With r2SCAN+rVV10, we obtain for triclinic HfGe2F8 in No. 2 a volume of 14.5 Å³ per atom.

Calculations on Ni9Cu3O in P-31m with r2SCAN meta-GGA yield a volume of 10.6 Å³ per atom.

Calculations on rhombohedral CaIn(OH)S2 in No. 166 with HSE06+D3 yield a volume of 17.1 Å³ per atom.

Calculations on RbY3In2Se6 in P-1 with r2SCAN+rVV10 yield a volume of 29.2 Å³ per atom.

With r2SCAN meta-GGA, we obtain for Sc3Ir in Cmcm a volume of 21.3 Å³ per atom.

Calculations on Nb4PS4 in I4/mcm with r2SCAN meta-GGA yield a volume of 27.9 Å³ per atom.

Calculations on RbK2NaMg6Sn2O12 in C2/m with r2SCAN+rVV10 yield a volume of 11.6 Å³ per atom.

Calculations on tetragonal barium mercury fluoride (BaHg2F6) in No. 139 with r2SCAN+U yield a volume of 15.9 Å³ per atom.

With r2SCAN meta-GGA, we obtain for triclinic GdGe39AsSe32S7 in No. 1 a volume of 24.8 Å³ per atom.

Calculations on tetragonal aluminum iridium tantalum oxide (AlIrTa2O8) in No. 113 with HSE06 hybrid DFT yield a volume of 10.7 Å³ per atom.

With r2SCAN+rVV10, we obtain for tetragonal calcium mercury telluride (CaHg2Te) in No. 123 a volume of 32.1 Å³ per atom.

Calculations on Cs2K2Mg3F10 in Cmce with r2SCAN+rVV10 yield a volume of 16.0 Å³ per atom.